Calculated properties

crystal & space group & method & remark & result \\
\hline
NiAs-type chromium monotelluride & - & DFT-r2SCAN & metallic, and in good metals electrons carry most of the heat & electronic thermal conductivity by Wiedemann Franz at 300 K (PBEsol) 22 W/(m K); bulk over shear modulus 3.22; longitudinal sound speed 3.84 km/s; transverse sound speed 1.80 km/s; mean sound speed 2.03 km/s; Debye temperature 210 K; minimum lattice thermal conductivity 0.50 W/(m K) \\
SnNbTiC & P6$_3$mc, hexagonal & DFT-r2SCAN & metallic, and in good metals electrons carry most of the heat & electronic thermal conductivity by Wiedemann Franz at 300 K 27 W/(m K); bulk over shear modulus 1.95; longitudinal sound speed 6.05 km/s; transverse sound speed 3.34 km/s; mean sound speed 3.72 km/s; Debye temperature 446 K; minimum lattice thermal conductivity 1.2 W/(m K) \\
Ag$_2$PdMg$_3$ & P4/mmm, tetragonal & DFT-r2SCAN & metallic, and in good metals electrons carry most of the heat & electronic thermal conductivity by Wiedemann Franz at 300 K 170 W/(m K); bulk over shear modulus 2.34; longitudinal sound speed 4.42 km/s; transverse sound speed 2.31 km/s; mean sound speed 2.58 km/s; Debye temperature 298 K; minimum lattice thermal conductivity 0.75 W/(m K) \\
Rh$_3$Ni$_2$Ca$_2$B$_4$ & Fmmm, orthorhombic & DFT-r2SCAN & metallic, and in good metals electrons carry most of the heat & electronic thermal conductivity by Wiedemann Franz at 300 K 33 W/(m K); bulk over shear modulus 2.74; longitudinal sound speed 6.28 km/s; transverse sound speed 3.11 km/s; mean sound speed 3.49 km/s; Debye temperature 442 K; minimum lattice thermal conductivity 1.3 W/(m K) \\
AlAuCu$_4$ & C2/m, monoclinic & DFT-r2SCAN & metallic, and in good metals electrons carry most of the heat & electronic thermal conductivity by Wiedemann Franz at 300 K 150 W/(m K); bulk over shear modulus 3.45; longitudinal sound speed 4.58 km/s; transverse sound speed 2.09 km/s; mean sound speed 2.36 km/s; Debye temperature 299 K; minimum lattice thermal conductivity 0.88 W/(m K) \\
SrAg2Al & R-3m & DFT-r2SCAN & metallic, and in good metals electrons carry most of the heat & electronic thermal conductivity by Wiedemann Franz at 300 K 64 W/(m K); bulk over shear modulus 2.03; longitudinal sound speed 3.80 km/s; transverse sound speed 2.07 km/s; mean sound speed 2.31 km/s; Debye temperature 236 K; minimum lattice thermal conductivity 0.52 W/(m K) \\
Hf2NbTe2 & I4/mmm & r²SCAN+rVV10 & metallic, and in good metals electrons carry most of the heat & electronic thermal conductivity by Wiedemann Franz at 300 K (r2SCAN) 19 W/(m K); bulk over shear modulus 1.53; longitudinal sound speed 3.36 km/s; transverse sound speed 1.99 km/s; mean sound speed 2.20 km/s; Debye temperature 227 K; minimum lattice thermal conductivity 0.49 W/(m K) \\
Zr6AgAu & Pm-3 & DFT-r2SCAN & metallic, and in good metals electrons carry most of the heat & electronic thermal conductivity by Wiedemann Franz at 300 K 12 W/(m K); bulk over shear modulus 2.46; longitudinal sound speed 4.59 km/s; transverse sound speed 2.36 km/s; mean sound speed 2.64 km/s; Debye temperature 284 K; minimum lattice thermal conductivity 0.68 W/(m K) \\
Cu$_6$PdRh & P4/mmm, tetragonal & DFT-r2SCAN & metallic, and in good metals electrons carry most of the heat & electronic thermal conductivity by Wiedemann Franz at 300 K 100 W/(m K); bulk over shear modulus 3.83; longitudinal sound speed 4.89 km/s; transverse sound speed 2.15 km/s; mean sound speed 2.43 km/s; Debye temperature 314 K; minimum lattice thermal conductivity 0.96 W/(m K) \\
ZnPd$_2$MgSr & I$\bar{4}$m2, tetragonal & DFT-r2SCAN & metallic, and in good metals electrons carry most of the heat & electronic thermal conductivity by Wiedemann Franz at 300 K 77 W/(m K); bulk over shear modulus 3.02; longitudinal sound speed 4.00 km/s; transverse sound speed 1.92 km/s; mean sound speed 2.15 km/s; Debye temperature 233 K; minimum lattice thermal conductivity 0.58 W/(m K) \\
CaLaAgAu & F-43m & DFT-r2SCAN & metallic, and in good metals electrons carry most of the heat & electronic thermal conductivity by Wiedemann Franz at 300 K 28 W/(m K); bulk over shear modulus 2.77; longitudinal sound speed 3.34 km/s; transverse sound speed 1.65 km/s; mean sound speed 1.85 km/s; Debye temperature 187 K; minimum lattice thermal conductivity 0.42 W/(m K) \\
MgPr & Pm$\bar{3}$m, cubic & DFT-r2SCAN & metallic, and in good metals electrons carry most of the heat & electronic thermal conductivity by Wiedemann Franz at 300 K 13 W/(m K); bulk over shear modulus 1.64; longitudinal sound speed 3.88 km/s; transverse sound speed 2.25 km/s; mean sound speed 2.50 km/s; Debye temperature 239 K; minimum lattice thermal conductivity 0.48 W/(m K) \\
Bi$_6$Rh$_7$La$_4$ & Im$\bar{3}$m, cubic & DFT-r2SCAN & metallic, and in good metals electrons carry most of the heat & electronic thermal conductivity by Wiedemann Franz at 300 K 6.9 W/(m K); bulk over shear modulus 2.49; longitudinal sound speed 3.82 km/s; transverse sound speed 1.95 km/s; mean sound speed 2.19 km/s; Debye temperature 230 K; minimum lattice thermal conductivity 0.54 W/(m K) \\
BiY$_2$Sb & R$\bar{3}$m, rhombohedral & r²SCAN+rVV10 & metallic, and in good metals electrons carry most of the heat & electronic thermal conductivity by Wiedemann Franz at 300 K (r2SCAN) 28 W/(m K); bulk over shear modulus 1.62; longitudinal sound speed 4.06 km/s; transverse sound speed 2.36 km/s; mean sound speed 2.62 km/s; Debye temperature 250 K; minimum lattice thermal conductivity 0.50 W/(m K) \\
tetragonal zirconium dihydride & - & DFT-r2SCAN & metallic, and in good metals electrons carry most of the heat & electronic thermal conductivity by Wiedemann Franz at 300 K 48 W/(m K); bulk over shear modulus 5.17; longitudinal sound speed 5.56 km/s; transverse sound speed 2.18 km/s; mean sound speed 2.47 km/s; Debye temperature 352 K; minimum lattice thermal conductivity 1.3 W/(m K) \\
Y$_4$PNS$_2$ & P2/m, monoclinic & DFT-r2SCAN & metallic, and in good metals electrons carry most of the heat & electronic thermal conductivity by Wiedemann Franz at 300 K 24 W/(m K); bulk over shear modulus 1.46; longitudinal sound speed 6.45 km/s; transverse sound speed 3.86 km/s; mean sound speed 4.27 km/s; Debye temperature 468 K; minimum lattice thermal conductivity 1.1 W/(m K) \\